Relaxed structures from a DFT study of Si on Zr's site next to Y on Zr's site in ZrO2 (P21/c)

They can include metastable forms, forms that only their symmetry keeps from distorting, and reference structures, such as a clean host or a free molecule. Many lattices were held, and may come from another functional. Learned potentials proposed many of the starting structures, and made any amorphous part.

A supercell with the defect (96 O, 1 Si, 1 Y and 46 Zr atoms, net moment 1 μB), relaxed in HSE06:
144
Lattice="-4.2917 -10.4497 -5.2508 4.2917 -10.4497 5.2508 -11.1685 5.2249 5.2802" pbc="T T T"
Zr -3.404 -10.333 -3.658
O -4.947 -9.128 -2.687
O -4.487 -6.572 -2.48
O -4.519 -11.785 -2.409
O -2.591 -4.303 -1.872
O -2.623 -14.78 -1.825
O -7.79 -9.57 -1.799
O -2.6 -9.557 -1.814
Zr -6.078 -10.664 -1.48
Zr -6.075 -5.459 -1.513
Zr -3.815 -13.292 -1.077
Zr -8.968 -8.059 -1.089
Zr -3.816 -8.076 -1.083
O -7.27 -12.16 -0.755
O -2.114 -12.16 -0.776
O -7.256 -6.947 -0.782
O -2.114 -6.917 -0.768
O -1.936 -17.39 -0.736
O -12.468 -6.904 -0.747
O -0.227 -9.171 -0.153
O -5.381 -14.394 -0.112
O -0.229 -14.367 -0.123
O -10.532 -9.17 -0.101
O -5.379 -9.178 -0.087
O -10.542 -3.952 -0.105
O -5.387 -3.96 -0.129
O -0.232 -3.998 -0.114
O 0.004 -19.536 0.024
O -10.093 -6.495 0.127
O -4.934 -6.498 0.145
O -4.938 -11.717 0.172
O -3.034 -3.528 0.737
O -3.049 -13.964 0.813
O -8.192 -8.727 0.798
O -3.033 -8.747 0.798
O -13.435 -3.537 0.805
O -8.206 -3.496 0.81
Zr -1.299 -18.054 1.15
Zr -6.487 -12.844 1.118
Zr -1.354 -12.842 1.109
Zr -11.643 -7.618 1.113
Zr -6.492 -7.613 1.124
Zr -1.337 -7.602 1.108
Zr -11.635 -2.37 1.118
Zr -6.487 -2.381 1.115
Zr -1.324 -2.394 1.145
Zr 0.85 -10.224 1.439
Zr -4.255 -15.461 1.537
Zr 0.917 -15.458 1.51
Zr -9.394 -10.218 1.531
Zr -4.236 -10.227 1.546
Zr -9.403 -5.001 1.532
Zr -4.237 -4.995 1.526
Zr 0.903 -5.022 1.534
Zr -4.229 0.225 1.538
O -7.686 -6.108 1.834
O -2.536 -16.569 1.853
O -7.696 -11.367 1.858
O -2.539 -11.352 1.853
O -2.578 -6.151 1.855
O -12.817 -6.132 1.888
O -7.686 -0.886 1.855
O -2.54 -0.939 1.864
O -5.813 -14.336 2.516
O -0.655 -14.343 2.507
O -0.594 -9.163 2.463
O -10.953 -9.073 2.518
O -5.799 -9.104 2.527
O -10.975 -3.864 2.507
O -5.808 -3.88 2.493
O -0.653 -3.862 2.513
O -5.808 1.355 2.534
O -0.25 -6.516 2.692
O -5.365 -17.012 2.758
O -5.357 -11.79 2.782
O -0.215 -11.808 2.756
O -10.492 -11.685 2.771
O -10.488 -6.55 2.76
O -5.369 -6.56 2.795
O -10.51 -1.327 2.767
O -5.365 -1.339 2.757
O 2.019 -9.817 3.336
O -3.486 -14.778 3.442
O -8.59 -14.744 3.415
O -8.602 -9.523 3.388
O -3.455 -9.528 3.426
O -8.639 -4.324 3.42
O -3.46 -4.294 3.388
O -8.638 0.925 3.449
Zr -6.935 -15.904 3.736
Zr -6.918 -10.67 3.731
Zr -12.072 -5.452 3.75
Zr -6.931 -5.436 3.739
Zr -1.766 -5.449 3.731
Zr -6.933 -0.198 3.742
Zr -1.756 -10.673 3.756
Zr -12.056 -10.65 3.778
Zr -12.08 -0.233 3.76
Zr 0.44 -13.322 4.138
Zr -9.807 -13.239 4.079
Zr -9.83 -8.067 4.137
Y 0.579 -8.083 4.143
Zr -4.676 -2.83 4.141
Zr -4.676 -13.286 4.172
Zr -4.655 -8.056 4.167
Zr -9.825 -2.823 4.159
Zr -9.89 2.438 4.255
O 2.274 -12.202 4.387
O -8.099 -12.168 4.478
O -2.965 -12.153 4.482
O -8.125 -6.933 4.464
O -2.984 -6.913 4.489
O -8.131 -1.703 4.466
O -6.235 -9.184 5.14
O -6.234 -3.958 5.098
O -1.116 -9.234 5.188
O -0.601 -11.753 5.378
O -10.854 -11.676 5.414
O -5.795 -11.713 5.411
O -10.959 -6.487 5.374
O -0.663 -6.466 5.397
O -10.929 -1.295 5.389
O -5.792 -1.264 5.384
O -5.817 -6.506 5.483
O -10.851 3.796 5.625
O -9.004 -8.859 5.953
O -3.906 -8.74 6.046
O -9.046 -3.559 6.048
O -3.891 -3.545 6.02
O 1.348 -8.802 6.118
O -9.038 1.678 6.054
Zr -7.346 -7.717 6.296
Zr -2.191 -7.617 6.363
Zr -7.353 -2.361 6.365
Zr -5.081 -10.211 6.82
Zr -5.114 -4.936 6.799
O -8.544 -11.374 7.128
O -8.806 -6.435 7.055
O -3.463 -6.178 7.149
O -8.575 -0.929 7.142
O -6.519 -3.699 7.68
O -6.637 -9.041 7.78
O -6.679 -6.403 8.212
Si -8.273 -5.964 8.549
